Calculations on non-plasma ALD of iridium on (100)-oriented iridium with N2H4 dosed after each (MeCp)Ir(CHD) pulse (doses: 10 Pa for 2 s then 100 Pa for 10 s, with 5 s purges, chd: 1,3-cyclohexadiene) with a mean-field microkinetic model on r2SCAN+rVV10//rev-vdW-DF2 (worse than guessing on published processes) (remark: this model missed its lab check; the precursor already loosens a ligand as it lands; the model has no sink for the precursor's carbon, so any that stays limits growth; no growth of Ir, with solid C favoured; that may be false, as this functional puts deposition too far uphill) yield a net Ir GPC at 100 °C of 0.00 atoms/nm² and a net Ir GPC at 300 °C of 0.025 atoms/nm².